First-principles data

Calculations on a surface Si atom (bonded to 3 N, and to O of the adsorbate; 0.1 Å below the adsorbate-free surface's top heavy atom) beside reacted O3 (split into OH (with H from the slab, on Si), O (on Si) and O (on N)) on β-Si3N4(0001) with 6.0 Si-H and 6.0 NH per nm² (coverage 0.67 per nm²) with r²SCAN ΔSCF on r²SCAN+rVV10 geometries (remark: its lab check passed, but had no case like this; other products may be lower) yield a binding energy Eb of the silicon 2p3/2 level with respect to the vacuum level of the surface without adsorbates (calibrated to one measured line) of 106.11 eV, a Si 2p3/2 binding energy shift relative to the substrate peak of 0.48 eV, an initial-state component of the Si 2p3/2 binding energy shift with respect to the substrate line of 0.28 eV and a Si 2p3/2 final-state shift vs. the substrate line of 0.20 eV. Calculations on a surface Si atom (bonded to 4 Ni and Si, and to Ta of the adsorbate; 0.1 Å above the adsorbate-free surface's top heavy atom) beside reacted TaF5 (split into F4Ta (on Si) and F (on Si)) on pristine NiSi(010) in the Pnma setting with b as the smallest lattice parameter (adsorbate coverage of 0.89 per nm²) with r²SCAN ΔSCF on r²SCAN+rVV10 geometries (remark: its lab check passed, but had no case like this; the thin slab distorts; the surface is metastable, as it has a lower form; other products may be lower) yield a Si 2p3/2 binding energy (referenced to the Fermi level, calibrated to one measured line) of 98.88 eV, a Si 2p3/2 binding energy shift relative to the substrate peak of -0.69 eV, an initial-state component of the Si 2p3/2 binding energy shift with respect to the substrate line of -0.74 eV and a Si 2p3/2 final-state shift vs. the substrate line of 0.05 eV. Calculations on a Si atom (in F3Si; bonded to 3 F, and to O of the surface) of reacted SiF4 (split into F3Si (on Hf and O) and F (on Hf)) on bare monoclinic HfO2(001) (coverage 0.95 per nm²) with PBEsol ΔSCF on r²SCAN+rVV10 geometries (remark: its lab check passed, but had no case like this; the surface is metastable, as it has a lower form; other products may be lower) yield a binding energy Eb of the silicon 2p3/2 level with respect to the vacuum level of the surface without adsorbates (calibrated to one measured line) of 110.03 eV. With r²SCAN ΔSCF on r²SCAN+rVV10 geometries, we obtain for a Si atom (in Cl5Si2; bonded to 3 Cl and Si) of reacted Si2Cl6 (split into Cl5Si2 (on Ge) and Cl (on Si)) on p(2×2) asymmetric-dimer phase of clean Si0.5Ge0.5(100) (adsorbate coverage of 0.82 per nm²) (remark: its lab check passed, but had no case like this; one random arrangement of the alloy; other products may be lower) a binding energy Eb of the silicon 2p3/2 level with respect to the vacuum level of the surface without adsorbates (calibrated to one measured line) of 107.81 eV, a Si 2p3/2 binding energy shift relative to the substrate peak of 3.60 eV, an initial-state component of the Si 2p3/2 binding energy shift with respect to the substrate line of 2.51 eV and a Si 2p3/2 final-state shift vs. the substrate line of 1.09 eV.